Computed values

Nb₄InC₂N (P6̄m2)
functional: DFT-r2SCAN
bulk modulus K: 210 GPa

BaLa₂Te₄ (Pnma)
functional: r2SCAN+rVV10
bulk modulus K: 39 GPa

Ti₂MnCo₃ (Cmmm)
functional: DFT-r2SCAN
bulk modulus K: 165 GPa

Ti₄FeN₂ (Cmcm)
functional: DFT-r2SCAN
bulk modulus K: 224 GPa